At the r²SCAN level, Y₄CuO₇ [C2/m] shows a magnetic moment per atom of 0.00 μB per atom.

According to r²SCAN, Fe₂Co₅AlB₂ [P4/mbm] has an average net Bader charge per Fe atom of 0.66 e, an average net Bader charge per Co atom of -0.51 e, an average net Bader charge per Al atom of 1.98 e and an average net Bader charge per B atom of -0.38 e.

At the r²SCAN level, SrAgIn₆ [P4/mmm] shows a reflection dip wavelength λ_dip of 560 nm and a R at the reflectance dip of 64 %.

At the r²SCAN level, ZrTiTaNb [F4̄3m] shows a CIELAB lightness L* of 73, a colour parameter a* of 7, a CIELAB yellow-blue coordinate b* of -1 and a C* of 7.

According to r²SCAN, Pd₆InAl [P4/mmm] has an imaginary part of the interband dielectric function at 0.5 eV of 34, an imaginary part of the interband dielectric function at 0.75 eV of 23, an imaginary part of the interband dielectric function at 1 eV of 23, an imaginary part of the interband dielectric function at 1.25 eV of 25, an imaginary part of the interband dielectric function at 1.5 eV of 26 and an imaginary part of the interband dielectric function at 2 eV of 32.

At the r2SCAN+rVV10 level, BaAgAuSb2 [I-4m2] shows an unscreened intraband plasma energy of 2.73 eV, a position of the lowest plasmon resonance of 11.14 eV, a solar absorptance of an opaque sample of 51 %, a visible light transmittance of a 10 nm film of 28 %, a bandwidth of hyperbolic dispersion of 0.00 eV and an average interband ε₂ between 800 and 2500 nm of 19.

According to r2SCAN+rVV10, BaHfAs₂ [P6₃/mmc] has a shear modulus of 42.2 GPa, an elastic modulus of 106 GPa, a lateral contraction ratio ν of 0.25, a calculated density of 7.43 g/cm3, a bulk modulus of 71.2 GPa and a universal anisotropy factor AU of 0.33.

According to r²SCAN, Fr2KAmF6 [Fm-3m] has a μ0M of 0.31 T.

At the r2SCAN+U level, CaCu₃Ga₂Ru₂O₁₂ [Pn3̄] shows an average volume per atom of 10.0 Å3/atom.

At the r²SCAN level, Ti₁₁Co₄Pd₉ [Cmmm] shows a μ0M of 0.075 T and a Fermi-level spin polarization of 6 %.

At the r²SCAN level, CuScSnSe₃ [P2₁/m] shows an average net Bader charge per Cu atom of 0.32 e, an average net Bader charge per Sc atom of 1.78 e, an average net Bader charge per Sn atom of 1.05 e and an average net Bader charge per Se atom of -1.05 e.

According to r²SCAN, Sr2PdAl7 [P-4m2] has an average volume per atom of 21.5 Å3/atom.